Simulation summary

crystal  case  functional  remark  result
Cl-precovered Ru(0001) (5.9 Cl per nm²) with adsorbed CHOH  1.02 nm² cell  optB88-vdW//rev-vdW-DF2  the same calculation in rev-vdW-DF2 missed its lab check on clean surfaces; an adsorbed state may be short-lived  formation energy taking CH4(g), H2O(g) and H2(g) as reference states 1.38 eV; adsorption energy difference from the bare surface (positive if weaker) 0.21 eV
gas-phase ligand exchange Cu(dmap)2 + BCl3 → Cu(dmap)Cl + BCl2OCH(CH2N(CH3)2)(CH3)  dmap: 1-dimethylamino-2-propoxide  transition-state theory with Eckart tunneling on ωB97M-V//ωB97X-D3(BJ)  not checked against measurements; in ωB97M-V at 300 °C it's limited by collisions, so only an upper bound; overstated, as the saddle lies below the reactants  log10 k_HPL at 100 °C (k in cm³/molecule/s) -9.6; log10 k_HPL at 200 °C (k in cm³/molecule/s) -9.6; log10 k_HPL at 300 °C (k in cm³/molecule/s) -9.5; log10 k_HPL at 400 °C (k in cm³/molecule/s) -9.5